Computed values

We ran LAK on a free-standing 2D crystal of WSSe (remark: doubtful) and found that its VBM depth below vacuum is 6.01 eV.
We ran PBEsol on AlSc₂N₃ in C2/m, monoclinic and found that its calculated lowest direct bandgap is 0.829 eV.
When rock-salt ZrSe in Fm-3m is calculated with PBEsol+SOC, the density of states within about 0.2 eV of the Fermi energy is 0.768 states/eV per atom and the ⟨vF⟩ is 6.767 10⁵ m/s.
When ZnCd₇S₄Te₄ in R3m, rhombohedral (+3% [0001] uniaxial strain) is calculated with Stillinger-Weber (force field), the volume is 28.6 Å³ per atom.